crystal  space group  functional  width of the hyperbolic frequency range [eV]  mean interband ε″ (800–2500 nm)
rhombohedral Fe3Co  #166  r2SCAN meta-GGA  0.00  27
hexagonal LaNi2Ge  #194  r2SCAN meta-GGA  0.00  24
tetragonal Zr2MnRh  #123  r2SCAN meta-GGA  0.00  34
tetragonal YSc2InO  #123  r2SCAN meta-GGA  0.00  16
La5Ir2Pt2  Cmce  r2SCAN meta-GGA  0.00  47
monoclinic AgZn4Ga5  #12  r2SCAN meta-GGA  0.00  85
orthorhombic LaNi3Cu2  #65  r2SCAN meta-GGA  0.00  45
Ba3Pd3Zn2  Cmcm  r2SCAN meta-GGA  0.00  32
orthorhombic AuInSn2  #63  r2SCAN meta-GGA  0.00  73
tetragonal Ca3YPd4  #123  r2SCAN meta-GGA  0.00  36
orthorhombic YCu6Al6  #71  r2SCAN meta-GGA  0.00  33
InGa3  Cmcm  r2SCAN meta-GGA  0.00  120
Ti2PdAl3  P63/mmc  r2SCAN meta-GGA  0.00  39
tetragonal Mg3Rh5B2  #127  r2SCAN meta-GGA  0.00  29
CaNiIn4  Pmma  r2SCAN meta-GGA  0.00  42
Ca2CuAu3Ge4  P-4m2  r2SCAN meta-GGA  0.00  31
tetragonal ZrTi3Pd2  #99  r2SCAN meta-GGA  0.00  42
trigonal Y3AsSe2  #164  r2SCAN meta-GGA  0.00  0.76
monoclinic Mg4Ag2Ga5  #10  r2SCAN meta-GGA  0.00  71
Gd2Pt  Pnma  r2SCAN meta-GGA  0.00  29
Ca2Au3Zn  Pmm2  r2SCAN meta-GGA  0.74  18
tetragonal SrPt2GaSi  #129  r2SCAN meta-GGA  0.00  42
rhombohedral Ca2Ni6SiP  #166  r2SCAN meta-GGA  0.00  31
monoclinic Sr2Cu2In  #15  r2SCAN meta-GGA  0.00  42